First-principles data

Task: estimate the HSE06 with spin-orbit coupling result for Bi1 I1 O2 Sr1 (space group I4mm, tetragonal).
Answer: overall uniaxial spin fraction at the conduction band minimum in HSE06 50 %, difference between the minimum direct gap and the fundamental gap (HSE06+SOC) 0.07 eV and valence-band-edge valley splitting calculated with HSE06 0.000 meV